First-principles data

With PBEsol, we obtain for cubic niobium nitride a near-Fermi-level density of states (DOS, window half-width ≈ 0.2 eV) of 0.475 states/eV per atom and a Fermi-surface average of vF of 8.618 10⁵ m/s. With WC, we obtain for hafnium zirconium titanium nitride (HfZr₂TiN₄) (P2/m) (+3.6% biaxial strain in the (001) plane) a near-Fermi-level density of states (DOS, window half-width ≈ 0.2 eV) of 0.382 states/eV per atom. With LAK, we obtain for Zr2TiVSi4 (Pmm2) (at 6 GPa) a near-Fermi-level density of states (DOS, window half-width ≈ 0.2 eV) of 0.435 states/eV per atom. With PBEsol, we obtain for CoGeMnSi (P2₁) (+1% biaxial strain in the (001) plane) a near-Fermi-level density of states (DOS, window half-width ≈ 0.2 eV) of 0.846 states/eV per atom, a spin polarisation near the Fermi level of -23.41 %, a maximum site-projected spin moment of 1.408 μ_B, a ΔE vs. the undeformed cell of 1.888 meV/atom and an average of the two in-plane principal stresses (tension taken as positive) of 3.204 GPa. Calculations on MoCr2Pb6 (C222) with r2SCAN (remark: not the ground state) yield a near-Fermi-level density of states (DOS, window half-width ≈ 0.2 eV) of 0.736 states/eV per atom, a spin polarisation near the Fermi level of 23.93 % and a maximum site-projected spin moment of 4.104 μ_B. With PBE, we obtain for intermetallic CoCu₂ (I4/mmm) (+3.6% shear strain between [001] and [100]) a near-Fermi-level density of states (DOS, window half-width ≈ 0.2 eV) of 0.774 states/eV per atom, a Fermi-surface average of vF of 3.693 10⁵ m/s, a spin polarisation near the Fermi level of -61.58 % and a maximum site-projected spin moment of 1.603 μ_B. With PBEsol, we obtain for titanium vanadium oxide (TiVO₄) (R3̄m) (on the lattice of TiZrO4) a near-Fermi-level density of states (DOS, window half-width ≈ 0.2 eV) of 0.597 states/eV per atom, a spin polarisation near the Fermi level of 99.98 % and a maximum site-projected spin moment of 1.085 μ_B. Calculations on MoWO4 (Cmmm) with PBE yield a near-Fermi-level density of states (DOS, window half-width ≈ 0.2 eV) of 0.325 states/eV per atom. Calculations on intermetallic TaNbCo₆ (P4/mmm) with PBEsol yield a near-Fermi-level density of states (DOS, window half-width ≈ 0.2 eV) of 0.976 states/eV per atom. With r2SCAN, we obtain for Ge₂Si₄W₃ (Cm) (+1.5% biaxial strain in the (100) plane) (remark: doubtful) a near-Fermi-level density of states (DOS, window half-width ≈ 0.2 eV) of 0.099 states/eV per atom. With SCAN, we obtain for As (Pm-3m) a near-Fermi-level density of states (DOS, window half-width ≈ 0.2 eV) of 0.408 states/eV per atom and a Fermi-surface average of vF of 16.49 10⁵ m/s. With rev-vdW-DF2, we obtain for CaHfAs2 (R-3m) (-0.5% biaxial strain in the (0001) plane) a near-Fermi-level density of states (DOS, window half-width ≈ 0.2 eV) of 0.142 states/eV per atom, a ΔE vs. the undeformed cell of 0.471 meV/atom and an average of the two in-plane principal stresses (tension taken as positive) of -0.690 GPa. With r2SCAN, we obtain for face-centered cubic ruthenium a near-Fermi-level density of states (DOS, window half-width ≈ 0.2 eV) of 1.044 states/eV per atom, a Fermi-surface average of vF of 7.058 10⁵ m/s, a VRH shear modulus G of 193.3 GPa, a Young's modulus (Voigt–Reuss–Hill average) of 486.0 GPa, a C11 of 501.5 GPa and a C12 of 249.4 GPa. Experiment gives Ru (P63/mmc) a shear modulus of 176 GPa. Experiment gives Ru (hcp, P63/mmc) a Young's modulus of 414 GPa (293 K, static). With PBE+D3(BJ), we obtain for In2SbAsSeTe5 (Pm) (-2% biaxial strain in the (001) plane) (remark: doubtful) a near-Fermi-level density of states (DOS, window half-width ≈ 0.2 eV) of 0.242 states/eV per atom. Calculations on CsCl-type RuTi with PBEsol+SOC yield a near-Fermi-level density of states (DOS, window half-width ≈ 0.2 eV) of 0.250 states/eV per atom and a Fermi-surface average of vF of 7.341 10⁵ m/s. With r2SCAN, we obtain for zirconium tantalum carbide (ZrTa₃C₄) (R3̄m) a near-Fermi-level density of states (DOS, window half-width ≈ 0.2 eV) of 0.269 states/eV per atom.